Computed values

1. amorphous SiO2 with 4.1 OH per nm², reaction O-H* + HfCpCl3 → O-HfCl3* + CpH (HfCpCl3 = trichloro(cyclopentadienyl)hafnium), 1.45 nm² cell, gas at 10 Pa: transition-state theory on rev-vdW-DF2//r2SCAN+rVV10 (remark: this method missed its lab check on sticking probabilities; one patch of a glass that a learned potential made; the adsorbed and transition states count from slightly different forms of the surface; the reference surface relaxed to a lower form; the slab has a lower form; with estimated vibrations) lg(k/s⁻¹) for the reaction starting from the adsorbed state, 250 °C 3.7
2. β-Si3N4(0001) with 6.0 OH and 6.0 NH per nm², reaction O-[C3H9Si]* + Ru(EtCp)2 → O-Ru(EtCp)* + [C3H9Si]EtCp (Ru(EtCp)2 = bis(ethylcyclopentadienyl)ruthenium) at a full inhibitor layer of (dimethylamino)trimethylsilane (bound by SiMe3(NMe2) + H* → SiC3H9* + C2H7N; 2.0 per nm²), less one molecule per cell,, 1.50 nm² cell, gas at 10 Pa: transition-state theory on ωB97M-V//r2SCAN+rVV10 (remark: not checked against measurements; from a constrained structure, not a true saddle; the slab has a lower form; with estimated vibrations) lg(k/s⁻¹) for the reaction starting from the adsorbed state, 250 °C -44.1
3. amorphous HfO2 with 6.7 OH per nm², reaction O-[C5H13O2Si]* + Hf(NMe2)4 → O-Hf(NMe2)3* + [C5H13O2Si]NMe2* (Hf(NMe2)4 = tetrakis(dimethylamido)hafnium) at a full inhibitor layer of trimethoxy(propyl)silane (bound by Si(nPr)(OMe)3 + H* → SiC5H13O2* + CH4O; 2.5 per nm²), less one molecule per cell,, 1.19 nm² cell, gas at 10 Pa: transition-state theory on HSE06-D3(BJ)//r2SCAN+rVV10 (remark: not checked against measurements; from a constrained structure, not a true saddle; one patch of a glass that a learned potential made; the true top may be higher; with estimated vibrations) lg(k/s⁻¹) for the reaction starting from the adsorbed state, 250 °C -8.6
4. amorphous Al2O3 with 7.2 OH per nm², reaction MoCl5 → MoCl5* (between the inhibitors) at a full inhibitor layer of bis(dimethylamino)dimethylsilane (bound by SiMe2(NMe2)2 + H* → SiC4H12N* + C2H7N; 1.8 per nm²), 1.11 nm² cell, gas at 10 Pa: transition-state theory on optB88-vdW//r2SCAN+rVV10 (remark: not checked against measurements; from a constrained structure, not a true saddle; one patch of a glass that a learned potential made; the slab has a lower form; the top may be a constrained point on the way into the layer; with estimated vibrations) lg(k/s⁻¹) for the reaction starting from the adsorbed state, 400 °C 10.2
5. clean W(110), reaction [C3H7O]* + HfCl4 → Cl* + [C3H7O]HfCl3 at a full inhibitor layer of isopropanol (bound by iPrOH → C3H7O* + ½ H2; 4.0 per nm²), surface cell area 1.48 nm², p = 10 Pa: transition-state theory on rev-vdW-DF2//r2SCAN+rVV10 (remark: not checked against measurements; a higher saddle may lie on the way; an unconfirmed saddle; with estimated vibrations) lg(k/s⁻¹) for the reaction starting from the adsorbed state, 250 °C -1.2